Simulation summary

Q: What does ωB97M-V/C-PCM//B3LYP-D4 give for the cleavage of the Sn–O bond by aqueous HF2⁻ in the Sn(OH)3-OSn(OH)3 cluster model of SnO2 (no added explicit waters, c(etchant) = 1 mol dm⁻³, path starting with coordination of the new group to the metal) (remark: this method missed its lab check; includes the metal's uptake of water; the metal may hold too few waters; with so few waters the separated reactants lie too high, so the etchant seems too reactive; forms with a further bridge, which can be much lower, were left out)?
A: The relative free energy ΔG of IM1 at 25 °C (bond still intact, new ligand other than water at the metal centre, separated reactants taken as zero) is -69.3 kJ mol⁻¹, the Gibbs energy of the Sn–F bond-forming transition state (TS2) at 25 °C measured from the reactants at infinite separation is -35.9 kJ mol⁻¹, the Gibbs free energy change at 25 °C from the separated reactants to the second intermediate, with the bond intact and a new non-water ligand on the metal center is -107.3 kJ mol⁻¹ and the Gibbs free energy change at 25 °C from the isolated reactants to the third transition state (transfer of hydrogen) is -57.4 kJ mol⁻¹.

Task: estimate the r2SCAN+rVV10 result for the band of the antisymmetric stretch of H bonded to Mo and Si (mixed with the symmetric stretch of H bonded to Mo and Si; 2 modes per cell) at the reacting site after the step SiH3(NiPr2) → SiH3* + NiPr2* on bare (110)-oriented Mo (cell area 1.1 nm²) (remark: not checked against measurements; the product may have lower forms).
Answer: IR intensity per cell with the field normal to the surface 0.9 km/mol

Q: What does r2SCAN give for Y on Hf's site next to a vacancy of O in monoclinic HfO2 (P21/c) (charge +1, on the O site with 3 Hf at 2.04 to 2.14 Å)?
A: The average partial charge from Bader analysis of 3 oxygen atoms 3.1 Å away from the defect center is -1.33 e, the average partial charge from Bader analysis of 2 oxygen atoms 3.2 Å away from the defect center is -1.37 e, the Q_Hf (Bader, single atom at r = 3.2 Å from the defect centre) is 2.60 e, the Q_O (Bader, single atom at r = 3.3 Å from the defect centre) is -1.36 e, the Q_O (Bader, single atom at r = 4.1 Å from the defect centre) is -1.36 e and the Q_Hf (Bader, single atom at r = 4.4 Å from the defect centre) is 2.65 e.

Task: estimate the r2SCAN+rVV10 result for the reaction In(OiPr)* + 2 F* → In vacancy + InF2(OiPr)(g) at a top In atom (originally bonded to 6 F) on InF3(01-12) (1.17 nm² cell) (remark: not checked against measurements).
Answer: E_des of the etch product 5.30 eV

Q: What does r2SCAN+rVV10 give for NaCl-type SrO with 1 Mg substituted for Sr per 16 formula units (space group R3m, zero stress) (remark: not checked against measurements)?
A: The average bond length at the Sr sites is 2.557 Å, the min. Sr bond length is 2.500 Å, the effective number of nearest neighbors around Sr is 5.9, the maximum Sr displacement from the ideal position is 0.10 Å, the average bond length at the Mg sites is 2.082 Å and the min. Mg bond length is 2.080 Å.

Q: What does RPBE-D3//r2SCAN+rVV10 give for B2H6 adsorbed on F-terminated Si(100)-(2×1) with one F per dimer atom (0.85 intact molecules per nm²) (remark: not checked against measurements)?
A: The adsorption energy E_ads (negative = exothermic) is -0.18 eV.

Task: estimate the r2SCAN+rVV10//rev-vdW-DF2 result for Rh(Me-amd)(CO)2 adsorbed on Rh(111) precovered with 6.4 CH3 per nm² (1.57 nm² cell, Me-amd: N,N'-dimethylacetamidinate) (remark: the same calculation in rev-vdW-DF2 missed its lab check on clean surfaces; the slab's lower magnetic state isn't used).
Answer: E_ads (negative if bound) -2.98 eV

Q: What does r2SCAN give for an O atom (bonded to 1 In, 1 Ga and 1 Zn; to 1 In, 1 Ga and 2 Zn without the defect; 2.04 Å from the defect) at interstitial H (charge -1; as a hydroxyl; nearest metals Zn at 2.3 Å, In at 2.5 Å, Ga at 2.8 Å, In at 3.0 Å and Zn at 3.2 Å) in amorphous mixed oxide of indium, gallium and zinc in the atomic proportions 5:1:6 (remark: such values missed their lab check; a learned potential made the glass; it may ionize in a larger cell; metals trap two of the electrons, and in HSE06 such forms are almost never as stable as charge +1; includes a lasting rearrangement of the glass)?
A: The ¹⁷O quadrupole coupling C_Q (eQV_zz/h) is 4.53 MHz and the EFG asymmetry parameter η is 0.65.